| Formula | System | Method | Remark | ²⁹Si isotropic hyperfine coupling constant [MHz] | Anisotropic HF interaction constant b for ²⁹Si (defined by A∥ = a + 2b) [MHz] |
|---|---|---|---|---|---|
| diamond cubic elemental silicon | germanium-nitrogen pair (Ge_Si–N_Si), charge 0, spin 1/2, about C3v symmetry, nucleus: Si with 4 Si at 2.34 to 2.36 Å, 3.84 Å from the atom with the most spin, mean of 6 alike | r2SCAN on HSE06 geometries | sensitive to the k-mesh; the isotropic part lacks core polarization | -4.90 | 0.28 |